First-principles data

elementary step NH3* → NH2* + H* on N(CH3)2-covered Mo(321) with 3.6 preadsorbed N(CH3)2 per nm², lateral cell area: 1.11 nm² by rev-vdW-DF2 → N-H bond length in the transition state (breaking bond) 1.33 Å, TS imaginary mode frequency with a frozen slab (absolute value) 1285 cm-1, net Bader charge of the adsorbate at the transition state -0.34 e, ZPE correction to the forward barrier -0.19 eV
amorphous In-Ga oxide (In:Ga = 2:1), O atom (bonded to 3 In; 3.32 Å from the defect) at an O vacancy (charge 0; the missing O was bonded to 1 In and 2 Ga; nearest metals In at 1.5 Å, Ga at 1.9 Å, In at 3.2 Å, Ga at 3.2 Å and Ga at 3.4 Å) by r2SCAN (remark: not checked against measurements; a learned potential made the glass; includes a lasting rearrangement of the glass; with the core hole its sign may differ) → initial-state ΔBE(O 1s) vs. the O mean in the defect-free film -0.19 eV, change in the atom's initial-state O 1s binding energy on introducing the defect -0.08 eV
4H-SiC, P atom occupying a C lattice site complexed with a Mg atom occupying a Si lattice site, 4H polytype, charge +2, spin 3/2, on the quasi-cubic site of C and the quasi-cubic site of Si, about C3v symmetry, nucleus: P with 3 Si at 2.17 Å and 1 Mg at 2.39 Å, part of the defect, 3.18 Å from the atom with the most spin by HSE06 (remark: the isotropic part lacks core polarization) → ³¹P principal hyperfine coupling constant (smallest in magnitude) 109 MHz, intermediate-magnitude principal value of the ³¹P hyperfine tensor 109 MHz, strongest principal phosphorus-31 hyperfine coupling 188 MHz
bond scission of adsorbed CHCHCHCHCCH that gives CHCHCCHCCH* and H* on iridium (100) by rev-vdW-DF2 (remark: not checked against measurements) → reaction energy relative to isolated adsorbed species, without coadsorbate interactions -0.09 eV
elementary step RuF5(ads) → RuF4(ads) + F(ads) on CsCl-structured RuSi(110) terminated by both Ru and Si, at CH3 precoverage of 7.2 nm⁻², lateral cell area: 0.97 nm² by harmonic transition-state theory on RPBE//rev-vdW-DF2 (remark: the surface itself rearranges; the layer rearranges into a higher form than its reference, and a lower one may exist; the saddle has no imaginary mode on a rigid slab; the saddle is mainly another motion than the bond's breaking; may be too fast, as any rise to the separated fragments isn't counted) → log10 of the forward rate coefficient in s⁻¹ at 200 °C 8.7, log10 of the forward rate coefficient in s⁻¹ at 300 °C 9.5, log10 of the forward rate coefficient in s⁻¹ at 400 °C 10.1
bare Co(0001), O atom (in ClMoO2; bonded to Mo, and to 2 Co of the surface) of the adsorbed product of the step MoO2Cl2 → MoO2Cl* + Cl*, coverage 1.19 per nm² by PBEsol ΔSCF on r2SCAN+rVV10 geometries (remark: its lab check passed, but had no case like this; the product may have lower forms) → E_B(O 1s) (E_F = 0, calibrated to one experimental line) 530.64 eV
AbbA CbbC bilayer of GaSe-type Ga2SeTe with an Se/Se interface, atomic planes Te-Ga-Ga-Se-Se-Ga-Ga-Te from the bottom, sites labeled bottom to top, uppercase for anions and lowercase for cations by HSE06 on r2SCAN+rVV10 geometries (remark: not checked against measurements) → VBM relative to the vacuum level above (at 0.07 of the way from Γ to K) -5.419 eV, layer 1 character of the valence-band maximum (bottom layer = 1) 50 %, layer 2 character of the valence-band maximum (bottom layer = 1) 50 %, CBM energy at the Γ point referenced to the top-surface vacuum level -3.646 eV, contribution of layer 1 from the bottom to the conduction band minimum 50 %, contribution of layer 2 from the bottom to the conduction band minimum 50 %
initially clean Cu(110) surface with N at a coverage of 11.2 × 10¹⁴ cm⁻², recoil ejection of N from the surface, outermost N atom with 4 N-Cu bonds to the surface, recoil along the outward surface normal, 0.72 nm² cell, 0 K by r2SCAN → average N-Cu bond length to the surface before the kick 1.82 Å, QTAIM charge of the kicked N atom prior to the kick -1.11 e, pre-recoil average Bader net charge of the copper atoms bonded to it 0.51 e
shorted MFM stack of RuAl(110)/o-Hf0.5Zr0.5O2(001) (Pca21)/RuAl(110), 8 cation planes thick, ordered alloy, CsCl-type RuAl strained to fit the film, abrupt single-domain model, polarization counted from cubic fluorite, with 1/2 O removed and 1/2 N added for each outermost cation at its top interface, polarized toward the top interface, at the interface that the polarization points toward by r2SCAN+rVV10 (remark: not checked against measurements) → number of contacts from film Zr to electrode Ru, normalized by interface area 8.8 per nm², min. contact length (film Zr to electrode Ru) 2.66 Å, average Zr–Ru contact length (Zr in the film, Ru in the electrode) 3.11 Å, number of contacts from film Hf to electrode Ru, normalized by interface area 7.6 per nm², min. contact length (film Hf to electrode Ru) 2.68 Å, average Hf–Ru contact length (Hf in the film, Ru in the electrode) 2.94 Å
one As atom replacing one Si atom 5.3 Å under the Si-terminated (021) face of ZrSi2, axes c < a < b by rev-vdW-DF2 (remark: this method missed its lab check on pure metals) → ΔE for host + AsH3(g) → host with As in place of one Si + 3/2 H2(g) + Si(s) -0.97 eV
missing O atom with H added, near the boundary of amorphous HfO2 on amorphous SiO2, depth in a-SiO2 = 5.5 Å, relative to interface 1 by TASK (remark: one site in one model; shallow levels aren't counted; the passivant doesn't stay bonded at the defect; its depth differs with its charge) → equilibrium charge state for E_F = E_VBM of a-HfO2 1 e, stable charge state at the CBM of amorphous HfO2 -1 e
β-Si3N4(0001) with 6.0 NH2 and 6.0 NH per nm², reaction N-H* + MnCp2 → N-Mn(C5H5)* + CpH (first ligand exchange), 1.50 nm² cell by ωB97M-V//r2SCAN+rVV10 (remark: not checked against measurements; a bond of the adsorbed molecule has already changed) → adsorption energy before reaction (negative if bound) -0.87 eV
reaction Si(CH3)2(N(CH3)2)(NH2)(g) + NH3(g) → Si(CH3)(N(CH3)2)(NH2)2(g) + CH4(g) by ωB97X-D3(BJ) → R_Si–C (reacting bond in reactant 1) 1.87 Å, first-reactant Mayer bond order for the Si–C bond that undergoes reaction 1.12, Hirshfeld charge of Si in the first reactant 0.43 e, second reactant's reacting H–N bond length 1.01 Å, Mayer's bond order for the reacting hydrogen-nitrogen bond in the second-listed reactant 1.00
Nb-doped MgZnO2 (Pmc2₁) with 3.12% of the Mg sites replaced by Nb (6.6×10²⁰ cm⁻³), ordered alloy phase, periodic dopants in the neutral charge state, undoped r2SCAN lattice vectors, spin-orbit effects omitted by LAK on r2SCAN geometries (remark: not checked against measurements) → VBM energy of the doped crystal relative to the pristine VBM, after alignment at the host cores -0.014 eV, Bloch character retained by the valence band edge 93 %, Nb-projected weight of the valence-band edge 0.0 %, valence-band-edge spin splitting ΔE_v (minority − majority) 0.002 eV, CBM shift upon doping, with host-core alignment -0.030 eV, retained spectral weight at the conduction band minimum (CBM) 98 %
zircon-type ZrSiO4, Sc atom occupying a Si lattice site by r2SCAN (remark: the spin is unsure) → number of singly occupied orbitals in the +2 charge state 1, number of singly occupied orbitals in the +1 charge state 0.0, number of singly occupied orbitals in the -1 charge state 0.0
an As vacancy with added O near the interface of Al2O3 on As-terminated GaAs(001), 0.7 Å into the GaAs from interface 1, the upper As-terminated (001) face of GaAs against Al2O3 by HISS (remark: one site in one model; includes a wider rearrangement of the stack; the defect moves or rebonds away from this site; not checked against measurements) → binding energy of O relative to a free O atom (positive if bound), charge state -1 before and after binding 7.70 eV, BE w.r.t. free O atom (positive = bound, midgap E_F in GaAs) 7.70 eV, O binding energy E_b (free-atom reference, positive if bound, E_F at the GaAs CBM) 7.70 eV
substitutional N on an O site with added H near the amorphous Al2O3/amorphous In3GaZn2O8 interface, depth in a-In3GaZn2O8 = 0.1 Å, relative to interface 1 by r2SCAN (remark: one site in one model; one charge is only metastable; the glass itself may hold the carrier; the passivant doesn't stay bonded at the defect; includes a wider rearrangement of the stack; its depth differs with its charge; the same calculation in HSE06 missed its lab check) → +4/+3 CTL referenced to the VBM of amorphous In3GaZn2O8 1.67 eV
second reaction intermediate (IM2) in the aqueous-phase W–O scission of the WO3 model cluster WO2(OH)-OWO2OH by HF, 6 further explicit waters, etchant at 1 mol/L, a path on which the metal first binds the new group; at this point: with the bond whole and a new group other than water on the metal by B3LYP-D4/C-PCM → d(W–O) for the bond to the leaving group 2.282 Å, W–F distance to the incoming group 1.941 Å, angle between the newly formed bond and the leaving-group bond 75 degrees
amorphous InGaZnO4 surface with 6.9 OH groups per nm², band of the symmetric N-C stretch of CH2 bonded to C and N (mixed with the N-Si stretch of SiH2 bonded to N and O; rock of CH3 bonded to C; the lower in wavenumber of 2 such; one mode per cell) at the reacting site before the step O-SiH2(NEt2)* + H2O → O-SiH2(OH)* + HNEt2 (earlier: SiH2(NEt2)2 binds at O-H and loses NEt2 as HNEt2), A_cell = 1.2 nm² by rev-vdW-DF2 (remark: not checked against measurements; one small patch, and a learned potential made the glass) → surface-normal component of the infrared intensity per cell 0.3 km/mol
the gas-phase addition MoO2Cl2 + SiCl(CH3)3 → MoO(Si(CH3)3(O))Cl3 by r2SCAN-D4//ωB97X-D3(BJ) (remark: not checked against measurements) → enthalpic barrier at 298 K from infinitely separated reactants along the singlet reaction path 79.2 kJ mol⁻¹
BN in F-43m, no. 216, native B interstitial, spin-polarized, total moment 0 μB at charge state +3 and 1 μB at charge state +2 by HISS (remark: one charge is never the lowest (negative U); one vibration describes it poorly; such values missed their lab check) → electron–phonon coupling strength (Huang–Rhys factor) in charge state +3, from the geometry of charge state +2 22, effective vibrational energy ħΩ of the charge +3 state along the +3/+2 configuration coordinate 101 meV, effective vibrational energy ħΩ of the charge +2 state along the +3/+2 configuration coordinate 79 meV, free-to-bound emission linewidth at 0 K (hole capture in charge state +2) 0.61 eV
Si, S substitutional complexed with a N substitutional, charge 0, spin 1/2, about C3v symmetry, nucleus: Si with 4 Si at 2.35 to 2.41 Å, 5.92 Å from the atom with the most spin, mean of 6 alike by PBEsol on HSE06 geometries (remark: the cell is far too small for this state; sensitive to the k-mesh; rough, as it's sensitive to the k-mesh; the isotropic part lacks core polarization) → ²⁹Si isotropic hyperfine coupling constant -12.5 MHz, A_dip(²⁹Si) (A∥ = A_iso + 2A_dip) -0.44 MHz
ZnF2(110) slab with one more ZnF2 unit, reaction Zn* + 2 F* + 2 Si(CH3)3(OCH3)(g) → Zn(OCH3)2(g) + 2 SiF(CH3)3(g) at the added Zn atom (originally bonded to 5 F), A = 1.65 nm² per surface cell by HSE06-D3(BJ)//r2SCAN+rVV10 (remark: r2SCAN+rVV10 missed its lab check on which materials etch) → overall energy of reaction per atom etched 1.91 eV
clean (0001) surface of ruthenium, loss peak (mostly the wag of CH2 bonded to C and three Ru) in the infrared difference spectrum (after less before, reacting groups only, field normal to the surface, 20 cm-1 line width) of the step Et* → CH2=CH2* + H* (earlier: Et is adsorbed alone), A_cell = 1.0 nm² by r2SCAN+rVV10 (remark: not checked against measurements; the product may have lower forms) → integrated IR intensity of a single line as high as the loss peak, per cell 1.9 km/mol
gas-phase dissociative electron attachment e⁻ + V(NtBu)Br3 → VBr3 + NtBu⁻ by r2SCAN-D4//ωB97X-D3(BJ) (remark: not checked against measurements; the double hybrid and the other functionals disagree) → thermodynamic threshold (T = 0 K) 3.95 eV
GeAsSe in Pnna, no. 52, interstitial Pd by r2SCAN+rVV10 → Bader charge of the Pd atom in charge state +2 0.08 e, Bader charge of the Pd atom in charge state +1 0.04 e, Bader charge of the Pd atom in charge state 0 -0.10 e
Au diffusion along the coincidence interface of Rh(111) with O-terminated α-quartz SiO2(0001), commensurate 13:4 interface supercell, rotated 13.9°, SiO2 strained -1.5%/-1.5% by r2SCAN (remark: this method missed its lab check; an idealized interface) → ΔE_sub of Au relative to the most stable Au state there 0.00 eV, energy difference between the substitutional Au–vacancy pair on Rh sites and the most stable state of Au there 0.24 eV, energy of the Au interstitial/interstitialcy relative to the lowest-energy Au configuration there 1.04 eV
bare α-Al2O3(0001), reaction SiH2(NHtBu)2 → SiH2(NHtBu)* + NHtBu* (dissociative adsorption), 1.37 nm² cell by r2SCAN+rVV10 → slab HOMO energy vs. vacuum before reaction -6.70 eV, energy of the slab's lowest unoccupied state relative to the vacuum level before reaction -1.34 eV
AlN, O atom occupying a N lattice site complexed with a Hf atom occupying an Al lattice site, charge 0, Cs symmetry, atom: the defect's O, with 3 Al and 1 Hf as neighbours by RPBE at r2SCAN's lattice → Einstein wavenumber ν̃_E in the stiffest direction with the remaining atoms held fixed 686 cm-1
α-cristobalite SiO2(101) with a single-silanol density of 4.9 nm⁻², reaction O-AlCl2* + N2H4 → O-AlCl(NHNH2)* + HCl (co-reactant's ligand exchange; following O-H* + AlCl3 → O-AlCl2* + HCl; the grafted Al is bonded to one O and one OH of the surface), lateral cell size 1.63 nm² by rev-vdW-DF2//r2SCAN+rVV10 (remark: not checked against measurements) → reaction energy from separated reactants to separated products 0.55 eV, ΔE from infinitely separated reactants to infinitely separated products for the best of the sites tested 0.47 eV
gaseous MoCp2Br2, name: dibromobis(cyclopentadienyl)molybdenum by G0W0@ωB97X-D3(BJ)//ωB97X-D3(BJ) (remark: not checked against measurements) → binding energy of the occupied level numbered 19 from the HOMO, degenerate sets counted once 21.8 eV, binding energy of the occupied level numbered 20 from the HOMO, degenerate sets counted once 23.4 eV, binding energy of the occupied level numbered 21 from the HOMO, degenerate sets counted once 27.9 eV
clean m-ZrO2(-111), C atom (in C6H18N3Zr; bonded to 3 H and N; C-N 1.46 Å) of reacted Zr(NMe2)4 (split into C6H18N3Zr (on O and Zr) and C2H6N (on Zr)), surface concentration Γ = 0.75 nm⁻² by PBEsol ΔSCF on r2SCAN+rVV10 geometries (remark: not checked against measurements; other products may be lower) → shift in C 1s binding energy from C bonded to 3 H and N in gas-phase Zr(NMe2)4 (mean over 8 atoms) -0.92 eV